DFT results

[r2SCAN] CoNi2Si6 in I4/mmm (remark: doubtful: it includes the strain energy of another functional's geometry): formation energy = -0.41 eV per atom
[r2SCAN+rVV10] SiSn in Pm-3m: mean Fermi velocity = 14.25 10⁵ m/s, energy relative to the Cm structure = 494.0 meV/atom
[LDA] Li₂SnMoO₆ in R-3, no. 148, biaxially strained by -3% in the (0001) plane: volume = 9.8 Å³ per atom
[HSE06@PBE] W₃MoSe₈, sheet: ionization potential = 5.27 eV
[PBEsol] Mn₃Fe₉Co₄ in Pmmm, no. 47: net magnetic moment = 2.05 μB per atom
[LDA] body-centered cubic Nb: density of states within about 0.2 eV of the Fermi level = 1.459 states/eV per atom, mean Fermi velocity = 5.805 10⁵ m/s
[PBEsol] ZrHfN2 in P4/mmm (remark: without LO-TO splitting): highest zone-center phonon frequency = 522 cm⁻¹
[r2SCAN] CaZn₂Cu₃ in Cmmm, no. 65, uniaxially strained by -3% along [100]: energy relative to the unstrained cell = 4.480 meV/atom, uniaxial stress, positive in tension = -2.995 GPa
[PBE] Cd₅Zn₃S₇Se in R3m, no. 160: density = 4.542 g/cm³, mean distance to the nearest neighbour = 2.462 Å, lattice constant a = 4.084 Å, lattice constant c = 80.61 Å, mean distance from the Zn site to its 4 nearest neighbours = 2.439 Å
[PBEsol] YLuO3 in P3m1: hole mass (harmonic mean over directions) = 0.800 m_e, shear modulus (Hill average) = 50.36 GPa, Young's modulus (Hill average) = 136.7 GPa, elastic constant C11 = 272.0 GPa, elastic constant C12 = 160.1 GPa
[r2SCAN] Pd in Fm-3m: density of states within about 0.2 eV of the Fermi level = 2.045 states/eV per atom, mean Fermi velocity = 2.923 10⁵ m/s
[PW91] ZrSi₃O₈ in P2/m, no. 10: hole mass (harmonic mean over directions) = 1.800 m_e